First-principles data

## Ag3 Pd1 Sr2 Zn4 (P-4m2)
r2SCAN results
Drude plasma energy ħΩ_p: 5.33 eV
√⟨v_F²⟩: 7.27 ×10⁵ m/s
ρ_0λ product: 13.3 ×10⁻¹⁶ Ω m²
minimum unscreened plasma frequency: 4.11 eV
highest plasma frequency ω_p in any direction: 5.85 eV
product of bulk resistivity and mean free path (ρ_0λ) along the optimal axis: 10.9 ×10⁻¹⁶ Ω m²

## As4 Co3 Ni1 (Pm)
r2SCAN results
Drude plasma energy ħΩ_p: 4.08 eV
√⟨v_F²⟩: 4.97 ×10⁵ m/s
ρ_0λ product: 16.1 ×10⁻¹⁶ Ω m²
minimum unscreened plasma frequency: 3.36 eV
highest plasma frequency ω_p in any direction: 4.80 eV
product of bulk resistivity and mean free path (ρ_0λ) along the optimal axis: 11.3 ×10⁻¹⁶ Ω m²

## Al2 Co1 Hf3 Zr3 (P-62m)
r2SCAN results
Drude plasma energy ħΩ_p: 3.62 eV
√⟨v_F²⟩: 2.91 ×10⁵ m/s
ρ_0λ product: 12.5 ×10⁻¹⁶ Ω m²
minimum unscreened plasma frequency: 2.17 eV
highest plasma frequency ω_p in any direction: 5.47 eV
product of bulk resistivity and mean free path (ρ_0λ) along the optimal axis: 6.45 ×10⁻¹⁶ Ω m²

## Hf1 Mn4 Ta1 (P-3m1)
r2SCAN results
Drude plasma energy ħΩ_p: 1.67 eV
√⟨v_F²⟩: 1.57 ×10⁵ m/s
ρ_0λ product: 31.0 ×10⁻¹⁶ Ω m²
minimum unscreened plasma frequency: 1.40 eV
highest plasma frequency ω_p in any direction: 2.10 eV
product of bulk resistivity and mean free path (ρ_0λ) along the optimal axis: 20.0 ×10⁻¹⁶ Ω m²

## Ba1 In1 Pt1 (C2/m)
r2SCAN results
Drude plasma energy ħΩ_p: 3.30 eV
√⟨v_F²⟩: 4.34 ×10⁵ m/s
ρ_0λ product: 22.3 ×10⁻¹⁶ Ω m²
minimum unscreened plasma frequency: 1.91 eV
highest plasma frequency ω_p in any direction: 4.51 eV
product of bulk resistivity and mean free path (ρ_0λ) along the optimal axis: 13.2 ×10⁻¹⁶ Ω m²

## Si2 Ti1 Y2 (P4/mbm)
r2SCAN results
Drude plasma energy ħΩ_p: 1.36 eV
√⟨v_F²⟩: 1.97 ×10⁵ m/s
ρ_0λ product: 56.8 ×10⁻¹⁶ Ω m²
minimum unscreened plasma frequency: 1.34 eV
highest plasma frequency ω_p in any direction: 1.40 eV
product of bulk resistivity and mean free path (ρ_0λ) along the optimal axis: 54.2 ×10⁻¹⁶ Ω m²

## Ag2 Ir1 Sn8 (P-1)
r2SCAN results
Drude plasma energy ħΩ_p: 3.66 eV
√⟨v_F²⟩: 5.76 ×10⁵ m/s
ρ_0λ product: 22.7 ×10⁻¹⁶ Ω m²
minimum unscreened plasma frequency: 2.94 eV
highest plasma frequency ω_p in any direction: 4.26 eV
product of bulk resistivity and mean free path (ρ_0λ) along the optimal axis: 17.5 ×10⁻¹⁶ Ω m²

## Ca2 Fe1 Ni3 P4 (P-4m2)
r2SCAN results
Drude plasma energy ħΩ_p: 2.53 eV
√⟨v_F²⟩: 2.77 ×10⁵ m/s
ρ_0λ product: 25.8 ×10⁻¹⁶ Ω m²
minimum unscreened plasma frequency: 0.92 eV
highest plasma frequency ω_p in any direction: 3.03 eV
product of bulk resistivity and mean free path (ρ_0λ) along the optimal axis: 18.7 ×10⁻¹⁶ Ω m²